DFT results

potassium stannate (Pnma) by r2SCAN → calculated smallest valence-to-conduction band separation at the same k-point 2.92 eV
Sr<sub>4</sub>Zr<sub>3</sub>O<sub>10</sub> (Fmm2) by HSE06 → calculated smallest valence-to-conduction band separation at the same k-point 5.19 eV